Calculated properties

[HSE06 with spin-orbit coupling] Zr2HfN4 (Cmcm): minimum direct gap minus fundamental gap from HSE06 with spin-orbit coupling = 0.24 eV, HSE06 band gap reduction due to spin-orbit coupling = 0.00 eV
[HSE06 with spin-orbit coupling] Sc2CaTe4 (C2/m): minimum direct gap minus fundamental gap from HSE06 with spin-orbit coupling = 0.44 eV, HSE06 band gap reduction due to spin-orbit coupling = 0.30 eV
[HSE06 with spin-orbit coupling] ordered Hg0.25Cd0.75Se (P-43m): minimum direct gap minus fundamental gap from HSE06 with spin-orbit coupling = 0.00 eV, HSE06 band gap reduction due to spin-orbit coupling = 0.13 eV
[HSE06 with spin-orbit coupling] CrN2 (P6_3/mmc): minimum direct gap minus fundamental gap from HSE06 with spin-orbit coupling = 0.00 eV, HSE06 band gap reduction due to spin-orbit coupling = 0.06 eV
[HSE06 with spin-orbit coupling] KLi3PbO4 (P-1): minimum direct gap minus fundamental gap from HSE06 with spin-orbit coupling = 0.09 eV, HSE06 band gap reduction due to spin-orbit coupling = -0.01 eV
[HSE06 with spin-orbit coupling] Cu2MgSiTe4 (I-42m): minimum direct gap minus fundamental gap from HSE06 with spin-orbit coupling = 0.07 eV, HSE06 band gap reduction due to spin-orbit coupling = 0.22 eV
[HSE06 with spin-orbit coupling] Rb2Sb4S7 (P-1): minimum direct gap minus fundamental gap from HSE06 with spin-orbit coupling = 0.00 eV, HSE06 band gap reduction due to spin-orbit coupling = 0.04 eV
[HSE06 with spin-orbit coupling] BaSiTeO6 (P312): minimum direct gap minus fundamental gap from HSE06 with spin-orbit coupling = 0.21 eV, HSE06 band gap reduction due to spin-orbit coupling = 0.01 eV